Computed values

AuInGeSe2S2 in C2, -1.6% uniaxial strain along [100] by LDA → mean electron effective mass 0.11 electron masses